Compound	Method	Remark	Result
gas-phase reaction CH3N(CH3)CH2CHCH2 → CH3N(CH3)CHCHCH2 + H	optB88-vdW//PBE0-D3(BJ)	not checked against measurements	enthalpy change for the reaction at 298 K 305.0 kJ/mol
reaction of WF6 with N2H4 to form W(NH2NH)F5 and HF in the gas phase	r2SCAN-D4//ωB97X-D3(BJ)	the same calculation in ωB97M-V missed its lab check on transition metals' reaction enthalpies	molar reaction enthalpy ΔrH at T = 298 K 15.5 kJ/mol
the gas-phase reaction AsI3 + H2O → AsI2(OH) + HI	PBE0-D3(BJ)	not checked against measurements	ΔH(298 K) of reaction 56.3 kJ/mol; reaction entropy ΔSr (298 K, 1 bar) 9 J/(mol K)
gas-phase abstraction pathway from Al(CH3)2Cl + SiCl3 to Al(CH3)2 + SiCl4	PBE0-D3(BJ)//ωB97X-D3(BJ)	-	molar reaction enthalpy ΔrH at T = 298 K 56.6 kJ/mol